{"compound": "ordered Ge₀.₇₅Si₀.₂₅", "space_group": "#51", "system": "+1.5% biaxial strain in the (010) plane", "method": "DFT (PBEsol)", "lowest ω_opt(Γ) (< 0 if imaginary) [cm^-1]": 66.26}
{"compound": "Bi2In2SO5", "space_group": "P1", "method": "r2SCAN+D3(BJ)", "theoretical band gap [eV]": 1.89}
{"compound": "RuSe2", "space_group": "C2/m", "system": "+3.6% shear strain between [001] and [010]", "method": "SCAN+rVV10", "strain energy per atom [meV/atom]": 5.723, "τ_shear [GPa]": 2.500}
{"compound": "B2CSe", "space_group": "I-42d", "system": "at 5 GPa", "method": "mTASK", "theoretical smallest direct gap [eV]": 1.476}
{"compound": "ordered GaAs₀.₅P₀.₂₅Sb₀.₂₅", "space_group": "#82", "method": "r2SCAN meta-GGA", "remark": "without LO-TO splitting", "top zone-centre optical mode [cm^-1]": 338}
{"compound": "Al₂GaN₃", "space_group": "#156", "system": "at 3 GPa", "method": "DFT (PBEsol)", "volume per atom [A^3/atom]": 10.6}
{"compound": "GaRuMg", "space_group": "#47", "system": "+0.8% biaxial strain in the (100) plane", "method": "SG4", "lowest ω_opt(Γ) (< 0 if imaginary) [cm^-1]": 139.5}
{"compound": "ordered Ga₀.₅Al₀.₅As₀.₇₅P₀.₂₅", "space_group": "#42", "method": "HSE06 hybrid DFT", "theoretical smallest direct gap [eV]": 2.106}
{"compound": "Pt5Zn", "space_group": "Cmmm", "method": "HSE06 hybrid DFT", "volume per atom [A^3/atom]": 14.9}
{"compound": "fcc platinum", "system": "+2% uniaxial strain along [111]", "method": "WC", "in-plane ρλ product [10⁻¹⁶ Ω m²]": 3.402, "c-axis resistivity–mean free path product [10⁻¹⁶ Ω m²]": 3.789}
{"compound": "NiCrO₃", "space_group": "#148", "method": "HSE06 hybrid DFT", "ΔHf [eV atom⁻¹]": -1.72}
{"compound": "Li₂HfCl₆ (lithium hexachlorohafnate)", "space_group": "#162", "method": "HSE06+D3", "theoretical density [g/cm3]": 3.233, "nearest-neighbor distance averaged over all atoms [Å]": 2.469, "lattice parameter a [Å]": 6.311, "cell length c [Å]": 6.032, "avg. NN distance at the Cl site (3 neighbors) [Å]": 2.518}
{"compound": "AlHg₂LiSe₄", "space_group": "#82", "system": "+3% biaxial strain in the (110) plane, other dimensions held", "method": "LC-ωPBE+SOC", "theoretical smallest direct gap [eV]": 5.873}
{"compound": "GaRh", "space_group": "#221", "system": "on the lattice of CoGa", "method": "DFT (PBEsol)", "intrinsic resistivity at 300 K [μΩ·cm]": 5.7}
{"compound": "ScLi₂O₆I", "space_group": "#148", "system": "at 8 GPa", "method": "M05", "theoretical band gap [eV]": 5.98}
{"compound": "PbRhNb", "space_group": "#216", "method": "HSE06 hybrid DFT", "theoretical band gap [eV]": 1.47}
{"compound": "SnPb₃O₆", "space_group": "#148", "method": "DFT-LDA", "bulk elastic modulus [GPa]": 111}
{"compound": "Al₂S₂Te", "space_group": "#109", "method": "HSE06 hybrid DFT", "theoretical band gap [eV]": 3.56}
{"compound": "ordered Al₀.₇₅Ga₁.₂₅SiO₅", "space_group": "#1", "method": "HISS", "remark": "doubtful: it includes the strain energy of another functional's geometry", "energy of mixing ΔE_mix (reference states: Al₂SiO₅ and Ga₂SiO₅, both in space group Pnnm) [meV/atom]": 3.622}
{"compound": "Pd3Se2", "space_group": "R32", "method": "N12", "volume per atom [A^3/atom]": 18.6}
{"compound": "WVTi₂N₂", "space_group": "#99", "method": "DFT (PBEsol)", "volume per atom [A^3/atom]": 11.9}
{"compound": "macedonite (lead titanium oxide)", "system": "+2% biaxial strain in the (100) plane", "method": "HSE06 hybrid DFT", "theoretical smallest direct gap [eV]": 3.850}
{"compound": "ordered AlTe₀.₅S₀.₅", "space_group": "#160", "system": "on the lattice of Ga2TeS", "method": "DFT (PBEsol)", "theoretical band gap [eV]": 0.00}
{"compound": "Ba₂AlNbO₆ (barium aluminum niobate)", "space_group": "#225", "method": "r2SCAN meta-GGA", "θD^el [K]": 572.6}
{"compound": "Mg₂TiO₄ (dimagnesium titanate)", "space_group": "#12", "method": "QSGW", "theoretical smallest direct gap [eV]": 6.098}
{"compound": "wolframite-type scandium orthoniobate", "space_group": "#13", "system": "-1% uniaxial strain along [001]", "method": "HISS", "volume per atom [A^3/atom]": 11.4}
{"compound": "Rb₅H₄Cl", "space_group": "#71", "method": "SOGGA", "ΔHf [eV atom⁻¹]": -0.50}
{"compound": "CuZrHf₂N", "space_group": "#123", "method": "DFT (PBEsol)", "near-Fermi-level density of states (DOS, window half-width ≈ 0.2 eV) [states/eV per atom]": 0.465, "Voigt–Reuss–Hill shear modulus [GPa]": 92.84, "VRH-averaged elastic modulus E [GPa]": 235.1, "elastic stiffness coefficient c11 [GPa]": 345.3, "elastic stiffness coefficient c12 [GPa]": 85.25, "elastic stiffness coefficient c13 [GPa]": 75.55}
{"compound": "Ge₂N₂O", "space_group": "#36", "method": "GLLB-SC", "theoretical band gap [eV]": 4.82}
{"compound": "CrLi₂OF₅", "space_group": "#8", "method": "HSE06 hybrid DFT", "lowest ω_opt(Γ) (< 0 if imaginary) [cm^-1]": 107.7}
{"compound": "cotunnite-type tin(II) chloride", "space_group": "#62", "method": "HSE06+BSE", "ground-state direct-exciton binding energy [eV]": 0.526, "refractive index at 589 nm including excitonic effects": 2.566}
{"compound": "MgAg2GeS4", "space_group": "P-42m", "method": "MGGAC", "theoretical smallest direct gap [eV]": 1.392}